First-principles data

At the SevenNet-0 (machine-learned potential) level, hafnium copper fluoride (HfCuF₆) [R3̄] shows a volume of 15.2 Å³ per atom.